cleavage of the Si–N bond of the silicon nitride cluster model Si(NHSiH3)2F-NHSiH3 by HF in aqueous solution, extra explicit waters: 3, etchant: 1 M, mechanism: associative / PBE0-D3(BJ)/SMD//B3LYP-D4 (remark: this method missed its lab check; in ωB97M-V/SMD it lies below a neighboring minimum, so is no barrier from that side) / relative Gibbs energy of TS2 (hydrogen transfer, 25 °C, separated reactants as zero): 27.1 kJ/mol